MS-B86bl predicts that Ga5IrFe4 (space group P4/mmm) has a N(E) within ~0.2 eV of EF of 0.653 states/eV per atom, a DOS spin polarization near EF of -54.26 % and a largest local magnetic moment (spin contribution) of 1.073 Bohr magnetons.